{"compound": "SrO2", "space_group": "C2/c, monoclinic", "method": "r2SCAN", "elastic stiffness constant C46 [GPa]": -8.1}
{"compound": "PbSn2As2", "space_group": "R-3m, rhombohedral", "method": "r2SCAN+rVV10", "n(Pb 6s) per atom summed over filled states": 1.9, "EF-referenced center of mass of the occupied Pb 6s partial DOS [eV]": -8.20, "n(Pb 6p) per atom summed over filled states": 1.8, "n(Sn 5s) per atom summed over filled states": 1.6, "EF-referenced center of mass of the occupied Sn 5s partial DOS [eV]": -6.99, "n(Sn 5p) per atom summed over filled states": 2.2}
{"compound": "BaAg3Al2", "space_group": "Cmcm", "method": "r2SCAN", "CIELAB lightness L*": 78, "redness (a*)": 2, "CIELAB b* (+ yellow, − blue)": 2, "chroma C*": 3}
{"compound": "Ba6N3Te", "space_group": "P21/m", "method": "r2SCAN+rVV10", "average Bader charge of Ba [e]": 1.14, "average Bader charge of N [e]": -1.81, "average Bader charge of Te [e]": -1.43}
{"compound": "FePd5Pt6", "space_group": "Cmmm", "method": "r2SCAN", "average Bader charge of Fe [e]": 1.02, "average Bader charge of Pd [e]": 0.09, "average Bader charge of Pt [e]": -0.24}
{"compound": "YIr2Al5", "space_group": "Immm", "method": "r2SCAN", "Ir–Al nearest-neighbor distance [angstrom]": 2.41, "Y–Ir nearest-neighbor distance [angstrom]": 3.14}
{"compound": "SrGaGe", "space_group": "P6_3/mmc, hexagonal", "method": "r2SCAN", "real part of the dielectric constant at a wavelength of 633 nm": 9.2, "imaginary part of the dielectric function at 633 nm": 13}
{"compound": "VFe14Co", "space_group": "Cmmm, orthorhombic", "method": "r2SCAN", "site-projected magnetic moment of V [Bohr magnetons]": -1.89, "site-projected magnetic moment of Co [Bohr magnetons]": 1.87}
{"compound": "LaAl4", "space_group": "I4/mmm, tetragonal", "method": "r2SCAN", "unscreened Drude plasma energy [eV]": 5.05, "unscreened plasma energy (minimum over polarisation directions) [eV]": 4.85, "lowest plasmon energy [eV]": 13.38, "negative of the ratio of the real to the imaginary part of the permittivity at 633 nm": 0.12, "opaque-surface solar absorptance α_sol [%]": 35, "light transmittance τv of a 10 nm layer [%]": 18}
{"compound": "Ba2La2Cu2Fe2O11", "space_group": "P4mm, tetragonal", "method": "r2SCAN+U", "net magnetization [μ_B/atom]": 0.32}
{"compound": "robinsonite (Pb4Sb6S13)", "method": "r2SCAN+rVV10", "energy above the convex hull [meV/atom]": 7, "E_coh [eV atom⁻¹]": 3.45, "density [g/cm^3]": 5.77, "ΔEf with SOC [eV atom⁻¹]": -0.397, "experimental value": "density = 5.743 g/cm³ (robinsonite, monoclinic, X-ray density)"}
{"compound": "ZnSnGe2O6", "space_group": "C2/c, monoclinic", "method": "r2SCAN", "electric field gradient (EFG) Vzz at germanium nuclei [×10²¹ V/m²]": -6.40, "Ge-site field-gradient asymmetry parameter": 0.76, "Ge quadrupolar coupling constant CQ (absolute value) [MHz]": 30.3, "highest NQR transition frequency for Ge [MHz]": 4.81}